Simulation summary

1. monoclinic Y2MgF8 [C2/m]: HSE06 calculated band gap 9.57 eV
2. monoclinic LiAuF6 [P21/c]: r²SCAN calculated band gap 2.58 eV
3. orthorhombic UNF2 [Cmcm]: r2SCAN+rVV10 calculated band gap 0.00 eV
4. CsNdO2 [P63/mmc]: HSE06 (remark: 4f levels left out) calculated band gap 4.24 eV
5. trigonal RbBaBiF6 [P3]: HSE06 calculated band gap 6.90 eV
6. monoclinic PaSe2Cl [Pm]: HSE06 calculated band gap 1.16 eV
7. NbTeSCl2 [Cm]: r²SCAN calculated band gap 1.13 eV
8. monoclinic LiBF4 [Cc]: DD-r2SCANH calculated band gap 15.87 eV
9. monoclinic LiInSi2N4 [Pc]: r²SCAN calculated band gap 3.12 eV
10. rhombohedral MgAl2GeO6 [R3]: HSE06 calculated band gap 6.41 eV
11. Li3LuO3 [P21/m]: HSEsol calculated band gap 6.22 eV
12. monoclinic BaCu2ThSe4 [Cm]: DD-r2SCANH with spin-orbit coupling calculated band gap 2.13 eV